According to r²SCAN, Y2Cu7Al3 (P2/m) has a reflectivity at 450 nm of 37 %, a reflectivity at 550 nm of 49 %, a reflectivity at 633 nm of 64 % and a reflectivity at 650 nm of 67 %. At the r2SCAN+rVV10 level, In2Po3 (Imm2) shows a reflectivity at 450 nm of 37 %, a reflectivity at 550 nm of 40 %, a reflectivity at 633 nm of 40 % and a reflectivity at 650 nm of 39 %. At the r²SCAN level, Rh2PtCu (R3m) shows a reflectivity at 450 nm of 72 %, a reflectivity at 550 nm of 74 %, a reflectivity at 633 nm of 76 % and a reflectivity at 650 nm of 77 %. At the r²SCAN level, HoAuIn (P-62m) shows a reflectivity at 450 nm of 47 %, a reflectivity at 550 nm of 60 %, a reflectivity at 633 nm of 55 % and a reflectivity at 650 nm of 57 %.